Calculated properties

Compound & System & Theory & Remark & Result \\
\hline
bare Cu(111) & etch step SF6(g) → F (on 2 Cu) + F (on 3 Cu) + SF4 (on 1 Cu), where the SF4 is held only through its F, with no bond from its S to the surface (SF6 breaking its S-F bond), 0.88 nm² cell & rev-vdW-DF2//r²SCAN+rVV10 & not checked against measurements; a structure isn't fully relaxed & ΔE‡ relative to the adsorbed state 0.26 eV; apparent activation barrier relative to the separated reactants 0.09 eV; barrier height for the reverse reaction 2.03 eV; max_(i<j) (Ej − Ei) along the reaction path 0.26 eV \\
bare monoclinic HfO2(-111) & reaction Hf(NMe2)3* → Hf(NMe2)2* + NMe2* (further dissociation; following Hf(NMe2)4 → Hf(NMe2)3* + NMe2*; the grafted Hf is bonded to three O of the surface), 1.31 nm² cell & ωB97M-V//r²SCAN+rVV10 & not checked against measurements & activation energy barrier (Ea) 1.75 eV; reverse activation barrier Ea(rev) 0.39 eV \\
β-Si₃N₄(0001) terminated with 6.0 NH₂ and 6.0 NH groups per nm² & reaction N-InMe2* + NH3 + NH3 → N-InMe(NH2)* + CH4 + NH3 (co-reactant's ligand exchange; following N-H* + InMe3 → N-InMe2* + CH4; the grafted In is bonded to one N and two NH2 of the surface), 1.50 nm² simulation cell & HSE06-D3(BJ)//r²SCAN+rVV10 & r2SCAN+rVV10 missed its lab check on barriers & transition-state energy relative to the adsorbed state 1.45 eV; relative energy of the transition state (zero = separated reactants) 0.65 eV; Ea,rev (from adsorbed products) 1.82 eV \\
hydrogen-covered AlN(0001) & reaction H(g) + H* → H2(g) (abstraction by a radical) at a surface Al atom, H adatoms at 0.75 per surface atom, 1.00 nm² cell & r²SCAN+rVV10 & this method missed its lab check on barriers; no saddle was found & reaction barrier referenced to the starting point of the path 0.00 eV; overall activation energy, largest rise from any state to a later one, with desorption included 0.44 eV \\
α-cristobalite SiO2(101) with 4.9 single silanols per nm² & reaction O-GaMe2* + H2O → O-GaMe(OH)* + CH4 (co-reactant's ligand exchange; following O-H* + GaMe3 → O-GaMe2* + CH4; the grafted Ga is bonded to one O and one OH of the surface), 1.63 nm² cell & r²SCAN+rVV10 & this method missed its lab check on barriers & transition-state energy relative to the adsorbed state 1.16 eV; relative energy of the transition state (zero = separated reactants) 0.28 eV; Ea,rev (from adsorbed products) 1.06 eV \\
H-passivated Si(100)-2×1 with each dimer atom bonded to one H & reaction pyridine → C5H5N* (in which the surface's Si-Si bond parts), 1.18 nm² periodic slab model & r²SCAN+rVV10 & this method missed its lab check on barriers & ΔE‡ (from the adsorbed state) 0.91 eV; ΔETS (vs. separated reactants) 0.61 eV \\
amorphous SiO2 with one OH group to six Si (modelled as Si36O75H6) & reaction Si-OH + NH3 → Si-NH2 + H2O of one molecule with one Si-OH bond, at one 1.62 Å bond picked for a low product, with the attacked Si bonded to 4 O, and the leaving O to 1 H and 1 Si at an angle of 114° to the bond & r²SCAN+rVV10 & barely checked against measurements; the glass is a bond-switching model; other bonds change too; probably about 0.2 eV too low, to judge by coupled cluster on molecules; the highest of 2 saddles; includes the molecule's move from another atom, where it may react more easily & ΔE‡ relative to the molecule's lowest minimum beside the bond 1.69 eV \\
H-precovered Si₀.₅Ge₀.₅(001)-(2×1), reaction site excepted & reaction SiH2Cl2(g) → SiH2Cl* + Cl* (dissociative adsorption) at the two atoms of one dimer (bare Si and bare Si), 2.46 nm² simulation cell & ωB97M-V//r²SCAN+rVV10 & r2SCAN+rVV10 missed its lab check on barriers; one random arrangement of the alloy & transition-state energy relative to the adsorbed state 0.12 eV; relative energy of the transition state (zero = separated reactants) -0.39 eV; reverse activation barrier Ea(rev) 2.10 eV; ΔE‡_overall, largest rise from any state to a subsequent one 0.12 eV \\
hydroxylated beta-Ga₂O₃ (010) surface with 5.8 terminal and 5.8 bridging OH groups per square nanometre & reaction O-H* + AlMe2(OiPr) → O-AlMe(OiPr)* + CH4 (first ligand exchange), 1.37 nm² simulation cell & r²SCAN+rVV10 & this method missed its lab check on barriers & transition-state energy relative to the adsorbed state 0.66 eV; relative energy of the transition state (zero = separated reactants) -1.56 eV; Ea,rev (from adsorbed products) 2.22 eV \\
clean W(110) & reaction RuCpEt(CO)2 → C9H9O2Ru* + H* (by C-H scission; RuCpEt(CO)2 = dicarbonyl(cyclopentadienyl)(ethyl)ruthenium), 1.13 nm² periodic slab model & r²SCAN+rVV10 & this method missed its lab check on barriers & ΔE‡ (from the adsorbed state) 0.17 eV; ΔETS (vs. separated reactants) -4.34 eV \\
bare rutile TiO2(110) & reaction SiMe3(NMe2) → SiMe3* + NMe2* (dissociative adsorption), 1.15 nm² cell & RPBE//r²SCAN+rVV10 & r2SCAN+rVV10 missed its lab check on barriers; sensitive to the slab's thickness & transition-state energy relative to the adsorbed state 1.12 eV; relative energy of the transition state (zero = separated reactants) 1.92 eV; reverse activation barrier Ea(rev) 2.04 eV; ΔE‡_overall, largest rise from any state to a subsequent one 1.92 eV \\
fluorinated monoclinic ZrO2(-111), with 18.0 F per nm² & ligand transfer F* + SiCl4 → Cl* + SiFCl3, which hands Cl to a top Zr atom (originally bonded to 5 F and 3 O), 1.33 nm² cell & r²SCAN+rVV10 & this method missed its lab check on barriers; a higher saddle may lie on the way; the starting site has a lower form; the surface is metastable, as it has a lower form & ΔE‡ relative to the adsorbed state 0.91 eV; apparent activation barrier relative to the separated reactants 0.46 eV; reverse activation barrier relative to the adsorbed products 0.53 eV \\
F-covered Ir(111) (8.8 F atoms per nm² on the terrace) & etch step *IrF4 + *F → IrF5(g) (the Ir is an adatom, and takes F from the terrace), in-plane supercell area: 1.02 nm2 & rev-vdW-DF2//r²SCAN+rVV10 & not checked against measurements; its electronic state is in doubt & activation energy referenced to the starting configuration of the path 0.67 eV; reverse activation barrier relative to the adsorbed products 0.18 eV \\
amorphous InGaZnO₄ surface bearing 6.9 OH groups per nm² & reaction O-H* + Hf(NMe2)4 → O-Hf(NMe2)3* + HNMe2 (first ligand exchange), 1.16 nm² simulation cell & RPBE//r²SCAN+rVV10 & r2SCAN+rVV10 missed its lab check on barriers; a barrierless path may exist; a higher saddle may lie on the way; a lower path may exist; a more strongly bound state lies off this path; one patch of a glass that a learned potential made & transition-state energy relative to the adsorbed state -0.78 eV \\
hydroxylated (0001) face of hexagonal La₂O₃ at an areal OH density of 10.0 nm⁻² & reaction aniline → NHPh* + H* (by N-H scission), 1.20 nm² periodic slab model & optB88-vdW//r²SCAN+rVV10 & r2SCAN+rVV10 missed its lab check on barriers; includes a rearrangement of the surface; the slab has a lower form; the surface has many forms, and lower ones may exist & ΔE‡ (from the adsorbed state) 0.40 eV \\
a-ZrSiO₄ & reaction Si-O + H2O → Si-OH + H-O of one molecule with one Si-O bond, at the bond with the lowest-energy activated complex found & r²SCAN+rVV10 & barely checked against measurements; a learned potential made the glass; probably about 0.2 eV too low, to judge by coupled cluster on molecules; the search is unsure in glasses with a metal; includes the molecule's move from another atom, where it may react more easily & ΔE‡ relative to the molecule's lowest minimum beside the bond 0.72 eV \\
Si₂₈B₂₄N₅₄C₈H₁₀ model of amorphous SiBCN with 8 at.% hydrogen & reaction B-C + NH3 → B-NH2 + H-C of one molecule with one B-C bond, at one representative 1.55 Å B–C bond, attacked B coordinated by 2 N and 1 C, leaving C by 2 B and 2 Si at 99°, 111° and 118° to that bond & PBE0-D3(BJ) on r²SCAN+rVV10 geometries & barely checked against measurements; the glass is a bond-switching model; other bonds change too; this glass's gap and easiest reactions may be those of defects; probably about 0.2 eV too low, to judge by coupled cluster on molecules; includes the molecule's move from another atom, where it may react more easily & ΔE‡ relative to the molecule's lowest minimum beside the bond 2.95 eV \\
clean Ru(0001) & reaction Hf(NEtMe)4 → C12H31HfN4* + H* (by C-H scission; Hf(NEtMe)4 = tetrakis(ethylmethylamido)hafnium), 1.01 nm² periodic slab model & optB88-vdW//r²SCAN+rVV10 & r2SCAN+rVV10 missed its lab check on barriers; crowded by its periodic images & ΔE‡ (from the adsorbed state) 0.47 eV; ΔETS (vs. separated reactants) -2.62 eV \\
bare In₀.₅Ga₀.₅P(110) surface & reaction AsH3(g) → AsH2* + H* (dissociative adsorption; AsH2 goes to the Ga atom and H to the P atom) at two bonded surface atoms (bare Ga and bare P), 1.36 nm² simulation cell & rev-vdW-DF2//r²SCAN+rVV10 & r2SCAN+rVV10 missed its lab check on barriers; one random arrangement of the alloy & transition-state energy relative to the adsorbed state 0.99 eV; relative energy of the transition state (zero = separated reactants) 0.47 eV; reverse activation barrier Ea(rev) 1.32 eV \\
bare Pt(111) & reaction RuCpEt(CO)2 → C9H9O2Ru* + H* (by C-H scission; RuCpEt(CO)2 = dicarbonyl(cyclopentadienyl)(ethyl)ruthenium), 1.07 nm² cell & RPBE//r²SCAN+rVV10 & r2SCAN+rVV10 missed its lab check on barriers; its electronic state is in doubt & ΔE‡ (from the adsorbed state) 0.83 eV; ΔETS (vs. separated reactants) 1.01 eV \\
α-AlF3(01-12) with one added AlF3 unit & ligand transfer F* + BCl3 → Cl* + BFCl2, which hands Cl to the added Al atom (originally bonded to 5 F), 1.92 nm² cell & r²SCAN+rVV10 & this method missed its lab check on barriers; a higher saddle may lie on the way; much of the barrier may be the way back from a partly reacted state; the barrier may be largely the molecule's release from another site & ΔE‡ relative to the adsorbed state 1.22 eV; apparent activation barrier relative to the separated reactants 0.16 eV; reverse activation barrier relative to the adsorbed products 0.89 eV; overall energy barrier, desorption included (largest energy rise from any state to any later state) 1.22 eV \\
4H-SiC(0001̄) slab whose top-layer C atoms are each capped with a single H & etch step (*Si)3CH + H2O(g) → (*Si)3C(OH) + H2(g) (H2O replacing H), lateral cell size: 0.98 nm² & HSE06-D3(BJ)//r²SCAN+rVV10 with a CCSD(T) cluster correction & r2SCAN+rVV10 missed its lab check on barriers; a lower path may exist; on the hexagonally stacked one of this polytype's two terraces & intrinsic activation barrier (referenced to the adsorbed reactants) 4.87 eV; transition state energy ETS referenced to the free reactants 4.73 eV; Ea,rev (from adsorbed products) 3.26 eV; overall activation energy (maximum energy rise from any state to any later state, desorption included) 4.87 eV \\
a-Al₂O₃ with an OH site density of 7.2 sites/nm² & reaction C6H5FN* + H* → FC6H4NH2 at a full inhibitor layer of FC6H4NH2 (bound by FC6H4NH2 + OH* → C6H5NF* + H2O; 3.6 per nm²), 1.11 nm² periodic slab model & HSE06-D3(BJ)//r²SCAN+rVV10 & r2SCAN+rVV10 missed its lab check on layers' densities and losses; one patch of a glass that a learned potential made; the slab has a lower form & kinetic barrier 0.88 eV; reaction energy to the adsorbed products 0.17 eV; reaction energy to the separated products 1.41 eV; product desorption energy 1.24 eV \\
GaN(0001), with OH on three in four of the top Ga atoms and H2O on the rest & reaction OH* + BuSH → SBu* + H2O (BuSH = butanethiol), 1.05 nm² cell & optB88-vdW//r²SCAN+rVV10 & r2SCAN+rVV10 missed its lab check on barriers; a lower path may exist; other bonds change too; the polar slab has an unscreened field; the slab has a lower form & ΔE‡ (from the adsorbed state) 1.21 eV; ΔETS (vs. separated reactants) 0.46 eV \\
a-MgSiO₃ & reaction Si-O + H2O → Si-OH + H-O of one molecule with one Si-O bond, at a representative 1.61 Å Si–O bond, attacked Si coordinated by 4 O, leaving O by 1 Si and 3 Mg at 82°, 99° and 113° to the bond & PBE0-D3(BJ) on r²SCAN+rVV10 geometries & barely checked against measurements; a learned potential made the glass; other bonds change too; probably about 0.2 eV too low, to judge by coupled cluster on molecules; the search is unsure in glasses with a metal; includes the molecule's move from another atom, where it may react more easily; the attacked bond doesn't fully break & ΔE‡ relative to the molecule's lowest minimum beside the bond 1.42 eV \\
a-HfSiO₄ & reaction Hf-O + H2O → Hf-OH + H-O of one molecule with one Hf-O bond, a single typical 2.07 Å bond between the attacked Hf (bound to 6 O) and the leaving O (bound to 3 Hf, angles to the bond 98° and 138°) & r²SCAN on r²SCAN+rVV10 geometries & barely checked against measurements; a learned potential made the glass; other bonds change too; probably about 0.2 eV too low, to judge by coupled cluster on molecules; the search is unsure in glasses with a metal; includes the molecule's move from another atom, where it may react more easily; the attacked bond doesn't fully break & ΔE‡ relative to the molecule's lowest minimum beside the bond 1.42 eV \\
(110)-oriented Mo with a (2×1) superstructure of O in threefold hollows (one O per two surface Mo atoms) & reaction H2 → H* + H* (on the surface's metal atoms), 1.12 nm² periodic slab model & RPBE//r²SCAN+rVV10 & r2SCAN+rVV10 missed its lab check on barriers & ΔE‡ (from the adsorbed state) 0.05 eV; ΔETS (vs. separated reactants) 0.27 eV \\
TiN(111) ending in a complete oxygen layer at the would-be nitrogen sites, with every third O atom bonded to H & reaction O-H* + AlMe3 → O-AlMe2* + CH4 (AlMe3 = trimethylaluminium), 0.93 nm² periodic slab model & rev-vdW-DF2//r²SCAN+rVV10 & r2SCAN+rVV10 missed its lab check on barriers & ΔE‡ (from the adsorbed state) 0.18 eV; ΔETS (vs. separated reactants) -1.28 eV \\
bare CoSi2(111), ending in a Si-Co-Si trilayer & etch step NF3(g) → F (on 1 Si) + NF2 (near the surface, with no covalent bond to it) (NF3 breaking its N-F bond), 1.10 nm² cell & rev-vdW-DF2//r²SCAN+rVV10 & not checked against measurements; the path was followed in a higher electronic state & ΔE‡ relative to the adsorbed state 0.17 eV; apparent activation barrier relative to the separated reactants 0.05 eV; barrier height for the reverse reaction 2.12 eV; max_(i<j) (Ej − Ei) along the reaction path 0.17 eV \\
clean InN(11-20) & reaction Ga (adatom) + In (top layer) → Ga (top layer) + In (adatom) (an adatom's exchange into the top layer), 1.40 nm² cell & r²SCAN+rVV10 & not checked against measurements & activation energy from an intermediate 1.17 eV; reverse activation barrier Ea(rev) 2.14 eV; ΔE‡_overall, largest rise from any state to a subsequent one 1.17 eV \\
a-Ta₂O₅ & reaction Ta-O + HF → Ta-F + H-O of one molecule with one Ta-O bond, local geometry of one site selected for a low transition state: Ta–O 2.06 Å, Ta–O–Ta 139°, 5 O nearest neighbours at the attacked Ta, 2 Ta at the leaving O & r²SCAN+rVV10 & barely checked against measurements; a learned potential made the glass; other bonds change too; probably about 0.2 eV too low, to judge by coupled cluster on molecules; the search is unsure in glasses with a metal; includes the molecule's move from another atom, where it may react more easily; next to no barrier is left with zero-point energy; the attacked bond doesn't fully break & ΔE‡ relative to the molecule's lowest minimum beside the bond 0.02 eV \\